Computed values

| compound | system | theory | remark | core-level W 4f7/2 binding energy (from the Fermi level, calibrated to one measured line) [eV] | core-level W 4f7/2 binding-energy shift (relative to the substrate's own line) [eV] | initial-state part of the W 4f7/2 shift (relative to the substrate's own line) [eV] | final-state (screening) part of the W 4f7/2 shift (relative to the substrate's own line) [eV] |
|---|---|---|---|---|---|---|---|
| pristine W(110) | surface W atom (bonded to 10 W, and to 2 C and Pt of the adsorbate; 0.1 Å above the adsorbate-free surface's top heavy atom) beside intact adsorbed Pt(MeCp)Me3, coverage = 0.88/nm2 | r²SCAN ΔSCF on r²SCAN+rVV10 geometries | its lab check passed, but had no case like this; partly dissociated, with a bond stretched by over 18%; at best metastable, as a reacted form is lower | 31.64 | 0.25 | 0.37 | -0.12 |